Calculated properties

- Ni adatom on bare GaAs(110): r2SCAN+rVV10 (remark: this method missed its lab check on metal adatoms; the adatom is metastable, as it's lower once it enters or rearranges the surface) adsorption energy from the free atom (negative if bound) -2.601 eV
- single Al atom adsorbed on Au(111) at a biaxial strain of −3%: RPBE (remark: the same calculation in r2SCAN+rVV10 missed its lab check on metal adatoms) adsorption energy from the free atom (negative if bound) -3.022 eV
- single Co atom adsorbed on the Ru(0001) surface at 1/4 ML O coverage: RPBE (remark: the same calculation in r2SCAN+rVV10 missed its lab check on metal adatoms; functionals disagree on its spin; the added element's arrangement is assumed) adsorption energy from the free atom (negative if bound) -2.907 eV
- single Ni atom adsorbed on Ta(110) at a biaxial strain of −1.5%: r2SCAN+rVV10 (remark: this method missed its lab check on metal adatoms) adsorption energy from the free atom (negative if bound) -4.984 eV
- V/Cl/Si(100)-(2×1) (single V adatom, one Cl per dimer atom): rev-vdW-DF2 (remark: the same calculation in r2SCAN+rVV10 missed its lab check on metal adatoms; the adatom is metastable, as it's lower once it enters or rearranges the surface) adsorption energy from the free atom (negative if bound) -3.313 eV
- one adsorbed In atom on an Hf(0001) substrate: DFT (PBEsol) (remark: the same calculation in r2SCAN+rVV10 missed its lab check on metal adatoms) adsorption energy from the free atom (negative if bound) -3.214 eV
- adsorbed Bi monomer on ML 1T-ZrS2: r2SCAN+rVV10 (remark: this method missed its lab check on metal adatoms) adsorption energy from the free atom (negative if bound) -0.631 eV
- single Cu adatom on the Al(111) surface whose outermost layer is one-quarter Mg: r2SCAN+rVV10 (remark: this method missed its lab check on metal adatoms; the added element's arrangement is assumed) adsorption energy from the free atom (negative if bound) -3.275 eV
- one adsorbed F atom on an Ag(110) substrate: RPBE (remark: not checked against measurements) adsorption energy from the free atom (negative if bound) -3.491 eV
- Si adatom on bare RuO2(110): r2SCAN+rVV10 (remark: not checked against measurements; the slab's magnetism may be an artefact) adsorption energy from the free atom (negative if bound) -5.720 eV
- single Ti atom adsorbed on Cu(110) at a biaxial strain of −3%: RPBE (remark: the same calculation in r2SCAN+rVV10 missed its lab check on metal adatoms; the adatom is metastable, as it's lower once it enters or rearranges the surface) adsorption energy from the free atom (negative if bound) -3.592 eV
- single W adatom on the Mo(110) surface whose outermost layer is one-quarter Pt: DFT (PBEsol) (remark: the same calculation in r2SCAN+rVV10 missed its lab check on metal adatoms; the added element's arrangement is assumed) adsorption energy from the free atom (negative if bound) -7.568 eV
- single Y atom adsorbed on the bare (001) surface of W2N in the tetragonal β-Mo2N structure: RPBE (remark: the same calculation in r2SCAN+rVV10 missed its lab check on metal adatoms; the surface is metastable, as it has a lower form) adsorption energy from the free atom (negative if bound) -4.218 eV
- a single Mn adatom on monolayer WS2 under 1.5% of biaxial tension: DFT (PBEsol) (remark: the same calculation in r2SCAN+rVV10 missed its lab check on metal adatoms; a closer site of lower spin may have been missed; functionals disagree on its spin) adsorption energy from the free atom (negative if bound) -1.044 eV
- adsorbed Rh monomer on ML 1T-PtS2: HSE06+D3(BJ)//r2SCAN+rVV10 (remark: the same calculation in r2SCAN+rVV10 missed its lab check on metal adatoms) adsorption energy from the free atom (negative if bound) -2.499 eV
- isolated Sb adatom on single-layer MoSe2: HSE06+D3(BJ)//r2SCAN+rVV10 (remark: not checked against measurements) adsorption energy from the free atom (negative if bound) -0.517 eV
- a single Bi adatom on Pt(100): r2SCAN+rVV10 (remark: this method missed its lab check on metal adatoms) adsorption energy from the free atom (negative if bound) -5.525 eV
- isolated Cu atom on a graphene sheet under 1.5% in-plane biaxial tensile strain: r2SCAN+rVV10 (remark: this method missed its lab check on metal adatoms) adsorption energy from the free atom (negative if bound) -0.671 eV
- Cu₁ on 3% biaxially strained (tensile) monolayer WSe2: DFT (PBEsol) (remark: the same calculation in r2SCAN+rVV10 missed its lab check on metal adatoms) adsorption energy from the free atom (negative if bound) -1.473 eV
- one adsorbed Os atom on an W(100) substrate: RPBE (remark: the same calculation in r2SCAN+rVV10 missed its lab check on metal adatoms) adsorption energy from the free atom (negative if bound) -7.605 eV
- a single Pd adatom on TiN(111), with a full layer of O in the places of the next N: rev-vdW-DF2 (remark: the same calculation in r2SCAN+rVV10 missed its lab check on metal adatoms; an idealized termination) adsorption energy from the free atom (negative if bound) -1.587 eV
- one adsorbed Cr atom on an Pd(100) substrate: r2SCAN+rVV10 (remark: this method missed its lab check on metal adatoms; the slab's magnetism may be an artefact) adsorption energy from the free atom (negative if bound) -3.505 eV
- a single W adatom on two layers of pseudomorphic Ir on Rh(111): DFT (PBEsol) (remark: the same calculation in r2SCAN+rVV10 missed its lab check on metal adatoms; the added element's arrangement is assumed) adsorption energy from the free atom (negative if bound) -7.459 eV
- adsorbed Cl monomer on ML 1T-SnS2: r2SCAN+rVV10 (remark: not checked against measurements) adsorption energy from the free atom (negative if bound) -0.755 eV
- Na adatom on bare InP(110): r2SCAN+rVV10 (remark: this method missed its lab check on metal adatoms) adsorption energy from the free atom (negative if bound) -1.772 eV
- one adsorbed H atom on an Zn(0001) substrate: r2SCAN+rVV10 (remark: not checked against measurements) adsorption energy from the free atom (negative if bound) -1.753 eV
- Ni adatom on bare MgO(100): DFT (PBEsol) (remark: the same calculation in r2SCAN+rVV10 missed its lab check on metal adatoms) adsorption energy from the free atom (negative if bound) -2.093 eV
- one adsorbed Si atom on an Zr(0001) substrate: r2SCAN+rVV10 (remark: not checked against measurements; the slab's magnetism may be an artefact) adsorption energy from the free atom (negative if bound) -5.171 eV
- isolated Na adatom on single-layer MoTe2: HSE06+D3(BJ)//r2SCAN+rVV10 (remark: the same calculation in r2SCAN+rVV10 missed its lab check on metal adatoms) adsorption energy from the free atom (negative if bound) -1.436 eV
- a single P adatom on Nb(110): DFT (PBEsol) (remark: not checked against measurements) adsorption energy from the free atom (negative if bound) -5.958 eV
- adsorbed Cl monomer on ML 1T-PtSe2: r2SCAN+rVV10 (remark: not checked against measurements) adsorption energy from the free atom (negative if bound) -1.285 eV
- a single Re adatom on bare α-quartz SiO2(0001), closed by siloxane bridges: rev-vdW-DF2 (remark: the same calculation in r2SCAN+rVV10 missed its lab check on metal adatoms; the adatom is metastable, as it's lower once it enters or rearranges the surface) adsorption energy from the free atom (negative if bound) -0.144 eV